{"formula": "ordered Mg₀.₅Cd₀.₅Te", "sg": "Pmc2₁", "xc": "TASK", "theoretical bandgap energy [eV]": 2.99}
{"formula": "GaAuZr", "sg": "P6₃mc", "case": "(112̄0) face, 4.4 Å thick film", "xc": "HSE03", "theoretical bandgap energy [eV]": 0.00}
{"formula": "Rh₃Mn₂Mg", "sg": "P4/mmm", "case": "(110) face, 8.5 Å thick film", "xc": "HSE06 hybrid DFT", "theoretical bandgap energy [eV]": 0.00}
{"formula": "HgSn₂Pb₂S₅", "sg": "Cm", "xc": "HSE06 hybrid DFT", "theoretical bandgap energy [eV]": 1.03}